Computed values

With r2SCAN meta-GGA, we obtain for LaCuP2 (Fmm2) a real part of the dielectric constant at a wavelength of 633 nm of 10 and a dielectric loss factor ε″ at 633 nm wavelength of 12.
With r2SCAN meta-GGA, we obtain for Zr$_{3}$NbN$_{4}$ (R$\bar{3}$m) a real part of the dielectric constant at a wavelength of 633 nm of -17 and a dielectric loss factor ε″ at 633 nm wavelength of 3.4.
Calculations on Sc$_{6}$GeS$_{4}$ (Cmcm) with r2SCAN meta-GGA yield a real part of the dielectric constant at a wavelength of 633 nm of -4.7 and a dielectric loss factor ε″ at 633 nm wavelength of 7.7.
With r2SCAN meta-GGA, we obtain for Co$_{2}$Ni$_{2}$Ga (R$\bar{3}$m) a real part of the dielectric constant at a wavelength of 633 nm of -7.8 and a dielectric loss factor ε″ at 633 nm wavelength of 20.
With r2SCAN meta-GGA, we obtain for CrFe$_{2}$Ni$_{9}$ (P4/mmm) a real part of the dielectric constant at a wavelength of 633 nm of -12 and a dielectric loss factor ε″ at 633 nm wavelength of 35.
Calculations on La$_{4}$IrTeSe$_{2}$ (P2/m) with r²SCAN+rVV10 yield a real part of the dielectric constant at a wavelength of 633 nm of 5.7 and a dielectric loss factor ε″ at 633 nm wavelength of 3.8.
Calculations on Pd$_{2}$TeSe$_{2}$ (P2$_{1}$/m) with r2SCAN meta-GGA yield a real part of the dielectric constant at a wavelength of 633 nm of -5.9 and a dielectric loss factor ε″ at 633 nm wavelength of 17.
With r2SCAN meta-GGA, we obtain for Au$_{2}$SnSb (P4/mmm) a real part of the dielectric constant at a wavelength of 633 nm of -25 and a dielectric loss factor ε″ at 633 nm wavelength of 26.
With r2SCAN meta-GGA, we obtain for MgTi$_{2}$V (P4/mmm) a real part of the dielectric constant at a wavelength of 633 nm of 3.8 and a dielectric loss factor ε″ at 633 nm wavelength of 19.
Calculations on Ca2Rh3P3 (Pmmn) with r2SCAN meta-GGA yield a real part of the dielectric constant at a wavelength of 633 nm of 1.0 and a dielectric loss factor ε″ at 633 nm wavelength of 17.
With r²SCAN+rVV10, we obtain for CaIn$_{2}$SnBi$_{2}$ (Pmc2$_{1}$) a real part of the dielectric constant at a wavelength of 633 nm of -10 and a dielectric loss factor ε″ at 633 nm wavelength of 29.
With r²SCAN+rVV10, we obtain for HgBiAs (P3m1) a real part of the dielectric constant at a wavelength of 633 nm of -12 and a dielectric loss factor ε″ at 633 nm wavelength of 55.
With r2SCAN meta-GGA, we obtain for YMgPd5Si2 (P4/mmm) a real part of the dielectric constant at a wavelength of 633 nm of -4.4 and a dielectric loss factor ε″ at 633 nm wavelength of 26.
With r2SCAN meta-GGA, we obtain for AgGa$_{2}$ (I4/mcm) a real part of the dielectric constant at a wavelength of 633 nm of -29 and a dielectric loss factor ε″ at 633 nm wavelength of 25.
With r2SCAN meta-GGA, we obtain for Li5Mg2Ag5 (C2/m) a real part of the dielectric constant at a wavelength of 633 nm of -17 and a dielectric loss factor ε″ at 633 nm wavelength of 5.2.
With r2SCAN meta-GGA, we obtain for ScMgZr2O (P4/mmm) a real part of the dielectric constant at a wavelength of 633 nm of 1.1 and a dielectric loss factor ε″ at 633 nm wavelength of 17.
Calculations on Sc$_{4}$MgC$_{2}$S (P$\bar{6}$m2) with r2SCAN meta-GGA yield a real part of the dielectric constant at a wavelength of 633 nm of 8.1 and a dielectric loss factor ε″ at 633 nm wavelength of 11.
Calculations on Ti2AlGe3 (Amm2) with r2SCAN meta-GGA yield a real part of the dielectric constant at a wavelength of 633 nm of 10 and a dielectric loss factor ε″ at 633 nm wavelength of 22.
Calculations on ScAg$_{4}$In (F$\bar{4}$3m) with r2SCAN meta-GGA yield a real part of the dielectric constant at a wavelength of 633 nm of -16 and a dielectric loss factor ε″ at 633 nm wavelength of 23.
With r2SCAN meta-GGA, we obtain for Co$_{2}$Si$_{3}$P (P$\bar{4}$m2) a real part of the dielectric constant at a wavelength of 633 nm of 5.6 and a dielectric loss factor ε″ at 633 nm wavelength of 7.8.
With r2SCAN meta-GGA, we obtain for YMg$_{11}$Al (C2/m) a real part of the dielectric constant at a wavelength of 633 nm of -26 and a dielectric loss factor ε″ at 633 nm wavelength of 24.
Calculations on La$_{2}$YS$_{3}$ (I4/mmm) with r2SCAN meta-GGA yield a real part of the dielectric constant at a wavelength of 633 nm of -4.1 and a dielectric loss factor ε″ at 633 nm wavelength of 2.2.
Calculations on Mg$_{2}$Ni$_{3}$Ga (P6$_{3}$/mmc) with r2SCAN meta-GGA yield a real part of the dielectric constant at a wavelength of 633 nm of -10 and a dielectric loss factor ε″ at 633 nm wavelength of 16.
Calculations on ScMnFeSi2 (I-4m2) with r2SCAN meta-GGA yield a real part of the dielectric constant at a wavelength of 633 nm of -0.22 and a dielectric loss factor ε″ at 633 nm wavelength of 18.
Calculations on LaMgSn (P6$_{3}$/mmc) with r2SCAN meta-GGA yield a real part of the dielectric constant at a wavelength of 633 nm of 1.8 and a dielectric loss factor ε″ at 633 nm wavelength of 13.
Calculations on YIr$_{2}$Ga$_{2}$ (I4/mmm) with r2SCAN meta-GGA yield a real part of the dielectric constant at a wavelength of 633 nm of 2.6 and a dielectric loss factor ε″ at 633 nm wavelength of 20.
With r2SCAN meta-GGA, we obtain for HfTiIn$_{2}$ (P4/mmm) a real part of the dielectric constant at a wavelength of 633 nm of 1.1 and a dielectric loss factor ε″ at 633 nm wavelength of 18.
With r²SCAN+rVV10, we obtain for La$_{5}$P$_{4}$S (I4/mmm) a real part of the dielectric constant at a wavelength of 633 nm of 7.9 and a dielectric loss factor ε″ at 633 nm wavelength of 7.1.
Calculations on Ca2Rh4GeSb3 (P-4m2) with r2SCAN meta-GGA yield a real part of the dielectric constant at a wavelength of 633 nm of -5.9 and a dielectric loss factor ε″ at 633 nm wavelength of 11.
With r2SCAN meta-GGA, we obtain for Y$_{3}$Ag$_{4}$Sn$_{2}$Si$_{2}$ (Immm) a real part of the dielectric constant at a wavelength of 633 nm of 5.1 and a dielectric loss factor ε″ at 633 nm wavelength of 20.
With r2SCAN meta-GGA, we obtain for CaGa (Cmcm) a real part of the dielectric constant at a wavelength of 633 nm of -5.7 and a dielectric loss factor ε″ at 633 nm wavelength of 16.
Calculations on MgFeRh (P4/nmm) with r2SCAN meta-GGA yield a real part of the dielectric constant at a wavelength of 633 nm of 0.13 and a dielectric loss factor ε″ at 633 nm wavelength of 26.